formula & symmetry & system & method & cubic anharmonicity of the forces at classical thermal amplitudes as a percentage of the harmonic term & percentage share of four-phonon interactions in the scattering of heat-conducting phonons & percent of lattice heat conduction due to interband phonon tunneling \\
\hline
Y₂ZnTiO₆ & R3, No. 146 & 600 K & r2SCAN & 22 & 14 & 27 \\